Within GGA-PBEsol, Cu2ZrP2 [P-3m1] is found to have a ΔHf of -0.7 eV atom⁻¹.